First-principles data

We ran HSE06 hybrid DFT on GaBP2 (space group P3m1) (+1.5% biaxial strain in the (0001) plane) and found that its volume per atom is 16 A^3/atom. We ran rev-vdW-DF2 on NaSnN (space group P63mc) and found that its computed minimum direct energy gap is 1.301 eV. We ran r2SCAN meta-GGA on CuGeAsS (space group R3m) and found that its DOS within ~0.2 eV of E_F is 0.050 states/eV per atom. We ran DD-RSH-CAM on TiMn2O6 (space group P-31m) (remark: not the ground state) and found that its magnetization M is 0.7 μ_B/atom.